Compound, Symmetry, Case, Functional, Remark, Result
YRh3, R-3m, (02-21) surface, r2SCAN, -, surface energy 1.98 J/m^2
SrHf8C2N8, P2/c, interstitial He, r2SCAN, -, change in total magnetic moment of the cell on adding one He atom 0.00 μ_B
full-Heusler Ru2HfSn, -, -, HSE06, -, computed E_g^dir 0.41 eV; computed band gap in the presence of spin-orbit coupling 0.33 eV
monoclinic LiAlTa2Nb2O12, C2/m, -, r2SCAN, -, theoretical density 6.48 g/cc; formation energy with respect to competing phases 35 meV per atom; cohesive energy per atom 6.76 eV per atom
trigonal Hg2Tl7, P-3m1, -, r2SCAN+rVV10, -, bulk elastic modulus 36 GPa
HgSb2O6, P-31m, "(0001) surface, another cut", r2SCAN, may be polar, surface energy 1.30 J/m^2
tetragonal CdIn2SnP4, I-42m, -, r2SCAN+rVV10, -, formation energy per atom -0.26 eV per atom
monoclinic CuAl5Te8, C2, -, r2SCAN+rVV10, -, net magnetization 0.00 μB per atom
tetragonal Ba9Ge4O, I4/m, -, r2SCAN, -, net magnetization 0.00 μB per atom
orthorhombic silver(I) chromate, -, -, "a search for hops corrected in HSE06 (with a learned potential, which alone relaxed some or all structures)", here with no correction for the supercell's size, HSE06 migration barrier of interstitial Cu along the lowest-energy path 0.38 eV
cubic FeIrAl2(331) surface, Fm-3m, -, r2SCAN, -, surface energy 2.00 J/m^2
tetragonal Mg2HfO4(001) surface, P4_122, -, band alignment in G0W0 (on r2SCAN's bands), -, ionisation potential of the most stable crystal face from one-shot GW 7.97 eV; G0W0 electron affinity of the most stable surface 0.35 eV